Computed values

formula  space group  system  functional  remark  result  observed
β-silicon nitride  -  vacancy-boron pair (V_N–B_Si), N site surrounded by 3 Si atoms averaging 1.73 Å away, m_tot(q = -1) = 1 μB, m_tot(q = -2) = 0 μB  HISS  one charge is never the lowest (negative U); the pair isn't bound at some charges; this method missed its lab check  (2−/1−) defect level above the top of the valence band 5.18 eV; (2−/1−) defect level below the bottom of the conduction band 1.45 eV  -
Al7BN8  No. 8  potassium interstitial (K_i), atomically ordered alloy  r²SCAN with HSE06 band edges  a lower state may be missing; the guest may have taken a host atom's site; the carriers may be the host's own; the host's gap may be too narrow  (0/1+) defect level above the top of the valence band 3.63 eV; (0/1+) defect level below the bottom of the conduction band 1.45 eV  -
Lu on Mo's site in free-standing monolayer 2H-MoS2  -  -  r²SCAN+rVV10  such values missed their lab check  (0/1+) defect level above the top of the valence band -0.17 eV; (0/1+) defect level below the bottom of the conduction band 1.94 eV; (+1/0) charge transition level relative to the vacuum level -6.33 eV; (1−/0) defect level above the top of the valence band 0.76 eV; (1−/0) defect level below the bottom of the conduction band 1.01 eV; (0/-1) charge transition level relative to the vacuum level -5.40 eV  -
α-quartz silica  -  vacancy-carbon pair (V_O–C_O), M_tot = 0 μ_B at q = +2, M_tot = 1 μ_B at q = +1  r²SCAN  an unsure charge correction; this method missed its lab check  (1+/2+) defect level above the top of the valence band 0.26 eV; (1+/2+) defect level below the bottom of the conduction band 6.35 eV  -
gallium nitride  -  vacancy-silicon pair (V_Ga–Si_Ga), M_tot = 2 μ_B at q = 0, M_tot = 1 μ_B at q = -1  r²SCAN  the spin is unsure; this method missed its lab check  (1−/0) defect level above the top of the valence band 1.01 eV; (1−/0) defect level below the bottom of the conduction band 1.35 eV  -
orthorhombic Sb2Se3  Pnma  interstitial W  G0W0 from r²SCAN + r²SCAN+rVV10 relaxation energies  a lower state may be missing; spin-orbit coupling matters here, and is left out; less sure for a partly filled d or f shell; a charge may not be stable; not converged with the cell's size; not checked against measurements  (4−/3−) defect level above the top of the valence band 1.18 eV  -
tetragonal barium titanate  No. 99  silver on the barium site (Ag_Ba)  r²SCAN with HSE06 band edges  the perfect host is probably unstable at 0 K; less sure for a partly filled d or f shell; the host's gap is unsure; this method missed its lab check  (1−/1+) defect level above the top of the valence band 0.93 eV; (1−/1+) defect level below the bottom of the conduction band 2.38 eV  -
monoclinic hafnium oxide  -  tungsten-silicon pair (W_Hf–Si_Hf), overall spin moment 2 μB when the defect charge is 0, 1 μB when it is -1, metastable arrangement when it is -1  HISS  this method missed its lab check  (1−/0) defect level above the top of the valence band 5.82 eV; (1−/0) defect level below the bottom of the conduction band 0.76 eV  -
O_i defect in amorphous In-Ga-Zn oxide, cation ratio In:Ga:Zn = 3:1:1  -  site hosting a peroxo group at defect charge 0, one O having Zn and In neighbors at 1.99 and 2.18 Å respectively, its partner three In at 2.15, 2.24 and 2.64 Å  HSE  a learned potential made the glass; not checked against measurements, and a related check on crystals missed; one site in one model; includes a lasting rearrangement of the glass  (2−/0) defect level above the top of the valence band 1.71 eV  -
zinc selenide  -  iron on the zinc site (Fe_Zn), most stable configuration of each charge state  DD-r²SCAN  not checked against measurements  (0/1+) defect level above the top of the valence band 0.58 eV; pressure derivative of the (+1/0) level position above the valence-band maximum -12 meV/GPa; shift per unit pressure of the (+1/0) trap depth measured from the conduction band edge, EC − ET 82 meV/GPa  ZnSe (F-43m): defect level above the valence band = 1.25 eV (for Fe, single donor (0/+))
B-niobium pentoxide  No. 15  boron on the niobium site (B_Nb)  HSE  the host's gap is unsure  (2+/3+) defect level above the top of the valence band 0.81 eV; (2+/3+) defect level below the bottom of the conduction band 3.27 eV; (2−/2+) defect level above the top of the valence band 1.81 eV; (2−/2+) defect level below the bottom of the conduction band 2.27 eV  -
theta-alumina  -  nitrogen-hafnium pair (N_O–Hf_Al), most stable configuration of each charge state  r²SCAN  not checked against measurements  (2−/1−) defect level above the top of the valence band 5.51 eV; pressure derivative of the (-1/-2) level position above the valence-band maximum 14 meV/GPa; shift per unit pressure of the (-1/-2) trap depth measured from the conduction band edge, EC − ET 31 meV/GPa  -
ordered AlSb0.75As0.25  No. 215  lithium interstitial (Li_i), atomically ordered alloy  DD-RSH-CAM + a hydrogenic model with r²SCAN's band mass  a lower state may be missing; spin-orbit coupling matters here, and is left out; this method missed its lab check  (0/1+) defect level above the top of the valence band 1.45 eV; (0/1+) defect level below the bottom of the conduction band 0.02 eV  -
AlSb  F-43m  K on Al's site  DD-RSH-CAM  not converged with the cell's size; spin-orbit coupling matters here, and is left out  (1−/0) defect level above the top of the valence band 0.57 eV; (1−/0) defect level below the bottom of the conduction band 1.22 eV  -
4H-silicon carbide  -  vacancy-fluorine pair (V_C–F_C), on two quasi-cubic C lattice sites, total spin moment 0 μB in the +1 charge state and 1 μB in the 0 charge state, a metastable rather than ground state in the +1 charge state  r²SCAN  this method missed its lab check  (0/1+) defect level above the top of the valence band 1.56 eV; (0/1+) defect level below the bottom of the conduction band 1.05 eV  -
ordered Hf0.5Zr0.5O2  No. 7  nitrogen-lanthanum pair (N_O–La_Hf), ordered phase of the alloy, minimum-energy defect configuration at each q  r²SCAN  not checked against measurements  (0/2+) defect level above the top of the valence band 1.10 eV; pressure derivative of the (+2/0) level position above the valence-band maximum -9 meV/GPa; shift per unit pressure of the (+2/0) trap depth measured from the conduction band edge, EC − ET 22 meV/GPa  -
cubic Y2O3  Ia-3  Fe on Y's site, on the Y site with 6 O neighbours at a mean 2.28 Å, net spin 4 μB at charge +1 and 5 μB at charge 0  DD-r²SCAN  -  (0/1+) defect level above the top of the valence band 1.22 eV; (0/1+) defect level below the bottom of the conduction band 5.60 eV  -
α-aluminum fluoride  -  selenium on the fluorine site (Se_F)  G0W0 from r²SCAN + r²SCAN relaxation energies  an unsure finite-size correction; the carriers may be the host's own; a charge may not be stable; the host's gap may be too narrow; not converged with the cell's size; not checked against measurements  (4+/5+) defect level above the top of the valence band 2.03 eV; (3+/4+) defect level above the top of the valence band 2.74 eV  -
rhombohedral lanthanum aluminate  No. 167  magnesium on the aluminum site (Mg_Al), M_tot = 2 μ_B at q = +1, M_tot = 1 μ_B at q = 0  HSE  -  (0/1+) defect level above the top of the valence band 0.21 eV; (0/1+) defect level below the bottom of the conduction band 5.25 eV  -
ZrSiO4  I41/amd  S on O's site  r²SCAN with HSE06 band edges  the host's gap may be too narrow  (0/2+) defect level above the top of the valence band 1.70 eV; (0/2+) defect level below the bottom of the conduction band 4.75 eV  -
wurtzite beryllium oxide  -  gadolinium on the beryllium site (Gd_Be)  r²SCAN with HSE06 band edges  an unsure finite-size correction; the host's gap may be too narrow; the carriers probably lie mostly on the host's atoms; this method missed its lab check; 4f levels left out  (3−/2−) defect level above the top of the valence band 8.98 eV; (3−/2−) defect level below the bottom of the conduction band 0.58 eV  -
ordered Mg0.75Cd0.25Te  No. 215  gallium on the cadmium site (Ga_Cd), atomically ordered alloy  HSE  spin-orbit coupling matters here, and is left out; a charge may not be stable; the host's gap may be too narrow; this method missed its lab check  (0/1+) defect level above the top of the valence band 2.08 eV; (0/1+) defect level below the bottom of the conduction band 0.67 eV; (1−/0) defect level above the top of the valence band 2.14 eV; (1−/0) defect level below the bottom of the conduction band 0.62 eV  -
magnesium aluminate spinel  No. 227  palladium interstitial (Pd_i)  DD-RSH-CAM  a lower state may be missing; the guest may have taken a host atom's site; less sure for a partly filled d or f shell; the host's gap may be too wide; this method missed its lab check  (3+/4+) defect level above the top of the valence band 2.27 eV; (3+/4+) defect level below the bottom of the conduction band 6.96 eV  -
a-SiOₓ with x = 1.75 and one extra Rh atom  -  averaged over the lowest-energy site in each cell  PBEsol on r²SCAN geometries  not checked against measurements; the glass is a bond-switching model  (0/1+) defect level above the top of the valence band 1.96 eV; (1−/0) defect level above the top of the valence band 2.28 eV  -